Formula & Space group & Case & Method & Volume [Å³ per atom] \\
\hline
ordered CdS₀.₂₅Se₀.₅Te₀.₂₅ & P3m1 & ordered, space group P3m1, 40% unlike pairs & Stillinger-Weber (force field) & 28.4 \\